Computed values

At the GGA-PBEsol level, InPdPtLa (P63mc) shows a lowest optical-branch frequency at the BZ center (negative for an imaginary mode) of 49.64 cm^-1.